Computed values

Calculations on the reaction Ru(tmm)(CO)3* → Ru(tmm)(CO)2* + CO* on Ru(10-15) precovered with 11.8 H per nm² (1.69 nm² cell, tmm: trimethylenemethane) with rev-vdW-DF2 yield a Ru-O bond length in the transition state (breaking bond) of 2.49 angstrom, a ν_imag of the transition state (magnitude, slab frozen) of 82 1/cm, a net Bader charge of the adsorbate at the transition state of -1.03 e and an E_ZPE(TS) − E_ZPE(IS) of -0.01 eV.